First-principles data

At the r²SCAN level, a defect pair of an interstitial F atom and an O atom occupying a N lattice site in GaN (charge 0, Cs symmetry, local vibrational mode: the 4th highest of 5, in a phonon gap) (remark: its lab check passed, but had no case like this) shows a Δω_harm (¹⁶O → ¹⁸O at the defect O) of -19.7 cm⁻¹.

At the r²SCAN+rVV10 level, Nb_6/m-HfO2(-111) with 2.3 terminal OH/nm² and 2.3 bridging OH/nm² (lowest heaped or upright form) (remark: the program warned about an electronic state) shows a shortest Nb-Nb bond length in the cluster of 2.22 Å, a shortest distance to a surface O atom of 2.07 Å, a Bader charge transfer from the cluster to the support (positive when the cluster loses electrons) of 1.21 e, a sum of the Hirshfeld spin moments of the cluster atoms of 0.0 μB and an adhesion energy from a single-point free-cluster reference at the supported geometry (positive if bound) of 7.03 eV.

According to r²SCAN on HSE06 geometries, a Cr atom occupying a Si lattice site in zinc-blende SiGe (F-43m) (an ordered alloy, charge 0, spin 1, about Td symmetry, nucleus: Si with 4 Ge at 2.39 to 2.40 Å, 3.92 Å from the atom with the most spin, mean of 12 alike) (remark: may be spin-contaminated) has a spin-up minus spin-down electron count in the atom's Voronoi cell of -0.011 electrons.

At the ωB97M-V/SMD//B3LYP-D4 level, In-N bond breaking by HBr(aq) in InN modeled as an In(OH)2(H2O)-NH2 cluster (3 further explicit waters, etchant at 1 mol/L, its parts already together, a path on which the metal first binds the new group) (remark: this method missed its lab check; includes the metal's uptake of water; the metal may hold too few waters) shows an electronic energy of the reactant complex relative to the isolated reactants of -130.5 kJ/mol, a ΔE_elec (separated reactants → INT, bond intact, new metal-bound group other than H2O) of -144.9 kJ/mol and a ΔE_elec of the product complex vs. separated reactants of -127.0 kJ/mol.

At the RPBE//rev-vdW-DF2 level, SiH3SiH2SiH2 adsorbed on Si-terminated tetragonal MoSi2(112) precovered with 6.5 Br per nm² (1.24 nm² cell) (remark: the same calculation in rev-vdW-DF2 missed its lab check on clean surfaces; the surface itself rearranges; the layer rearranges into a higher form than its reference, and a lower one may exist; the layer has a lower arrangement that the search missed) shows a formation energy with SiH4(g) and H2(g) as reference states of 1.25 eV and an adsorption energy difference from the bare surface (positive if weaker) of 1.44 eV.

According to r²SCAN+rVV10, the band of the O-H stretch of hydrogen-bonded OH bonded to Si (the highest in wavenumber of 3 such; one mode per cell) at the reacting site after the step O-H* + SiMe3(NC4H8) → O-SiMe2(NC4H8)* + CH4 on amorphous SiO2 with 4.1 OH per nm² (1.5 nm² cell) (remark: one small patch, and a learned potential made the glass; the product may have lower forms) has an average interatomic distance in the bonds that stretch of 0.982 Å, a bond-parallel Cartesian force constant k_∥ between the two bonded atoms of 39.7 eV/Å² and a d(H···O) of 1.76 Å.

At the r²SCAN + T-matrix and Boltzmann transport level, an Au atom occupying a Ga lattice site in beta-Ga2O3 (octahedral Ga site, neutral, 1e20 defects/cm³, axes b < c < a) (remark: this method missed its lab check) shows a κ_L along a at room temperature of 11.6 W/m-K, a κ_L along b at room temperature of 17.7 W/m-K and a κ_lat normal to the ab plane at room temperature of 14.6 W/m-K.

According to r²SCAN with semicore states, a Zn atom (bonded to 4 O at 1.91 to 2.11 Å) in amorphous Ga-Zn-O with Ga:Zn = 1:1 (defect-free, quenched sample 6) (remark: such values missed their lab check; a learned potential made the glass) has a ⁶⁷Zn quadrupolar coupling constant C_Q of -15.5 MHz.

At the r²SCAN level, an O atom (bonded to 3 In and 1 Ga; to 1 In and 2 Ga without the defect; 3.60 Å from the defect) at interstitial H (charge -1; as a hydroxyl; nearest metals Ga at 2.5 Å, In at 2.5 Å, In at 2.7 Å, In at 2.7 Å and In at 2.8 Å) in amorphous In-Ga-O with In:Ga = 1:1 (remark: not checked against measurements; a learned potential made the glass; it may ionize in a larger cell; metals trap two of the electrons, and in HSE06 such forms are almost never as stable as charge +1; includes a lasting rearrangement of the glass; without the cell's charged background, about 0.2 eV higher per unit of positive charge; with the core hole its sign may differ) shows an initial-state O 1s core-level binding energy shift relative to the O average in the defect-free film of 0.20 eV and an initial-state ΔBE(O 1s) vs. the same atom without the defect of 0.67 eV.

At the r²SCAN+rVV10 level, an m-Hf0.5Zr0.5O2 (001) slab in vacuum (P21/c, 6 cation layers) (Hf and Zr in alternate planes, 2×1 cell, bare, doped with 1 Sr for Hf and 1 O vacancy per 53 Å² cell, dopants in the second cation layer at the face with the lower vacuum level before doping) (remark: not checked against measurements; includes a lasting rearrangement of the host) shows a ΔE_sol (host + rock-salt SrO → doped host + monoclinic HfO2) of 0.461 eV per Sr and a change in the vacuum-level step ΔE_vac due to doping (high-E_vac minus low-E_vac surface, labeled before doping) of 0.45 eV.

At the rev-vdW-DF2 level, the decomposition of adsorbed Al(C2H5)3 to adsorbed Al(C2H5)2 and C2H5 over Al/Rh-terminated RhAl(110) with 15.8 preadsorbed rhodium atoms per square nanometer (1.01 nm² cell) (remark: this method missed its lab check on clean surfaces' barriers; an adsorbed state may be short-lived; it may split as it lands) shows an activation energy from the adsorbed reactant of 0.09 eV.

At the PBEsol + Landauer transport level, the Σ9 (221) twin boundary in B20 CoSi (remark: the same calculation in r2SCAN missed its lab check on pure metals' clean boundaries; sensitive to the cell, as the crystal has few channels; its magnetic state is unsure) shows a resistance–area product (RA) of 26.5 fΩ m², a mean electron reflectivity of 67.0 % and a Landauer conductance per unit cross-sectional area of 0.02525 ×10¹⁵ S/m².

According to harmonic transition-state theory on r²SCAN+rVV10//rev-vdW-DF2, the elementary step CO2* → CO* + O* on NiSi(111) (Ni/Si termination) precovered with 8.6 CO nm⁻² (1.16 nm² cell) (remark: the same calculation in rev-vdW-DF2 missed its lab check on clean surfaces' barriers; any barrier to entering the layer is left out) has a log10(reaction probability per collision from the gas) at 300 °C, site blocking by the layer ignored of -3.5.

According to DD-r²SCAN, a defect pair of Si on the N site and Si on the N site in beta-Si3N4 (in its lowest form at each charge) (remark: not checked against measurements) has a V_rel (q = 0) of 31.9 Å3, a biaxial strain coefficient of the formation energy, (001) plane, tensile strain positive, charge state q = 0 of -1227 meV/% and a dE_f/dε (uniaxial stress ∥ [100], tensile ε > 0, q = 0) of -353 meV/%.

According to DD-RSH-CAM, Re on Hf's site in HfZrO4 (P-1) (an ordered alloy) (remark: spin-orbit coupling matters here, and is left out; less sure for a partly filled d or f shell) has a (3+/2+) charge transition level above the VBM of 1.86 eV, a (3+/2+) charge transition level below the CBM of 4.67 eV, a (2+/+) charge transition level above the VBM of 2.33 eV, a (2+/+) charge transition level below the CBM of 4.19 eV, a (+/0) charge transition level above the VBM of 3.35 eV and a (+/0) charge transition level below the CBM of 3.18 eV.

According to r²SCAN+rVV10, a shorted capacitor of wurtzite Al0.67Sc0.33N (0001) between Mo(110) electrodes (8 cation planes thick, ordered alloy with zigzag chains of the rarer cation, bcc Mo strained to fit the film, abrupt single-domain model, with W in place of the metal of the electrode's first plane at its top interface, polarized away from the top interface, at the interface that the polarization points toward) (remark: not checked against measurements) has a vertical distance between the outermost film cations and the electrode's surface plane of 2.59 Å, a buckling of the first electrode layer of 0.43 Å, a Q_Bader/A of the electrode's nearer half of -3.25 e/nm², a mean Bader charge q_Bader of the film's outermost N of -2.21 e and a z(outermost N) − z(outermost cations) in the film (z pointing outward) of -0.32 Å.